DFT results

a (010)-oriented BaAu₂PbO₄ surface (C2/m) (9.5 Å film) was studied in r²SCAN, where its ionization energy equals 4.83 eV.

Within HSE06@PBE, the (101̄0) surface plane of aluminium nitride (AlN) (8.1 Å film) is found to have an ionization energy of 6.56 eV. As measured, AlN (P63mc) has an ionisation energy of 9.5 eV (air-exposed epitaxial film, unchanged after sputter and anneal, synchrotron ARUPS).

Within PBE, a (100)-oriented In₂AlNAs₂ surface (Imm2) (3.8 Å film) is found to have an ionization energy of 4.91 eV.

a (112̄0)-oriented In₂AlSb₂As surface (P3m1) (4.4 Å film) was studied in LDA, where its ionization energy equals 5.18 eV.

The (100) surface of NaAg2SbS4 (I-42m) (9.1 Å film) was studied in HSE06@PBE, where its ionization energy equals 6.06 eV.

A two-dimensional crystal of ordered W₀.₅Mo₀.₅Te₂ (Cm) (4 layers) was studied in rVV10 (remark: doubtful), where its ionization energy equals 4.90 eV.

A two-dimensional crystal of ordered Hf₀.₅Zr₀.₅S₂ (C2/m) (1 layer) was studied in LDA, where its ionization energy equals 6.60 eV.

a (112̄0)-oriented CaCuP surface (P6₃/mmc) (6.0 Å film) was studied in r²SCAN, where its ionization energy equals 4.20 eV.

a (112̄0)-oriented Cd₂ZnS₂Se surface (P3m1) (4.1 Å film) was studied in PBE, where its ionization energy equals 5.97 eV.

A two-dimensional crystal of 2H-gallium monosulfide (2 layers) was studied in PBE+D3(BJ), where its ionization energy equals 5.94 eV. Measurements on GaS (P63/mmc) find an ionisation energy of 6.5 eV.

Within r²SCAN, a (001)-oriented rock-salt sodium fluoride surface (11.4 Å film) is found to have an ionization energy of 7.19 eV.

Within PBEsol, a (101̄0)-oriented Ca₃Ag₃P₂As surface (P6̄2m) (18.1 Å film) is found to have an ionization energy of 2.40 eV.

A two-dimensional crystal of Li₄OI₂ (I4/mmm) (3 layers) was studied in HSE06@PBE, where its ionization energy equals 6.75 eV.

Within PBEsol, the (112̄0) surface plane of zinc silicon nitride (ZnSiN₂) (P3m1) (9.1 Å film) is found to have an ionization energy of 5.19 eV.

A two-dimensional crystal of tungsten(IV) selenide (WSe₂) was studied in revTPSS, where its ionization energy equals 5.17 eV.

Within PBE+D3(BJ), a (100)-oriented GaAl₂AsSb₂ surface (Imm2) (4.2 Å film) is found to have an ionization energy of 5.16 eV.

a (100)-oriented InGa₂N₃ surface (Cmc2₁) (14.9 Å film) was studied in PBEsol, where its ionization energy equals 6.10 eV.

Within HSE06, a film, in (110) orientation, of muriate of potash (KCl) (about 8 Å thick) is found to have an ionization energy of 6.39 eV.

The (001) surface plane of lithium metaaluminate (LiAlO₂) (P4₁2₁2) (9.4 Å film) was studied in WC, where its ionization energy equals 6.32 eV.

Within HSE06, the (11-20) surface of SrCdSnH2 (P3m1) (14.2 Å film) is found to have an ionization energy of 4.31 eV.

a (010)-oriented CaZnF₄ surface (Cmmm) (7.1 Å film) was studied in vdW-DF-cx, where its ionization energy equals 8.20 eV.

The (110) surface of chalcopyrite CuInS2 (I-42d) (5.9 Å film) was studied in PBE, where its ionization energy equals 5.20 eV. In experiments on CuInS2 (I-42d), the ionisation energy is 5.05 eV.

a (112̄0)-oriented InAl₂P₃ surface (P3m1) (5.9 Å film) was studied in HSEsol, where its ionization energy equals 6.05 eV.

Within LDA, the (100) surface of FeAsS (P21/c) (10.4 Å film) (remark: doubtful) is found to have an ionization energy of 5.11 eV.